rhombohedral CoLu2MgO6 (space group R-3) was studied in DFT-r2SCAN, where its largest atomic spin magnetic moment equals 0.843 μB.